DFT results

Formula, Symmetry, Functional, Remark, Optical absorption edge at 1 μm⁻¹ (direct transitions only) [eV], Calculated excess of the optical onset over the energy gap [eV], Optical absorption edge at 10 μm⁻¹ (direct transitions only) [eV], α_direct at λ = 589 nm [per μm], Limiting efficiency of a 0.5-micrometre-thick solar cell based on the direct absorption spectrum [%]
C₁₃H₁₁N₃OS, P1̄, r²SCAN+rVV10 shifted to the HSE06 gap, -, 3.79, 0.06, 3.79, 0.00, 0.3
Na2Nb2(P2O7)3, P63/m, r²SCAN shifted to the HSE06 gap, -, 4.63, 0.29, 4.75, 0.00, 0.0
C₁₅H₁₄INO, P2₁, r²SCAN+rVV10 shifted to the HSE06 gap, -, 3.51, 0.02, 3.56, 0.00, 1.2
TlPuCl4, C2/c, r²SCAN+rVV10 shifted to the HSE06 gap, -, 3.47, 0.04, 5.91, 0.00, 1.0
K₂NHS₂O₇, P2₁/c, r²SCAN shifted to the HSE06 gap, -, 7.62, 0.28, 8.81, 0.00, 0.0
C₄H₁₂AgCsN₂O₈S₄, C2/c, r²SCAN+rVV10 shifted to the HSE06 gap, -, 6.47, 0.55, 7.10, 0.00, 0.0
Hg₂CrF₈, C2/m, r²SCAN+U+rVV10 shifted to the HSE06 gap, -, 2.79, 0.11, 4.70, 0.00, 6.4
β-Sr₂CrO₄, Pna2₁, r²SCAN+U shifted to the HSE06 gap, -, 3.63, 0.05, 4.01, 0.00, 0.6
KNd₂NbO₆, C2/m, r²SCAN shifted to the HSE06 gap, 4f levels left out, 5.50, 0.36, 5.69, 0.00, 0.0
La2MgPtO6, R-3, r²SCAN shifted to the HSE06 gap, -, 4.32, 0.32, 4.57, 0.00, 0.0
KNa₄FeO₄, Pbca, r²SCAN+U shifted to the HSE06 gap, -, 3.64, 0.04, 5.03, 0.00, 0.7
SrCu(HF₂)F₄, P1̄, r²SCAN shifted to the HSE06 gap, -, 4.04, 0.11, 4.85, 0.00, 0.0
BaMgZnO₃, Cmcm, r²SCAN shifted to the HSE06 gap, -, 4.72, 0.80, 5.27, 0.00, 0.0
Na₂TlAsBr₆, R3, r²SCAN+rVV10 shifted to the HSE06 gap, -, 2.96, 0.05, 3.35, 0.00, 4.9
Au₂O(SeO₃)₂, Pba2, r²SCAN+rVV10 shifted to the HSE06 gap, -, 3.42, 0.42, 4.00, 0.00, 2.0
LiTiF4, Cmmm, r²SCAN+U shifted to the HSE06 gap, -, 5.34, 1.64, 8.01, 0.00, 0.0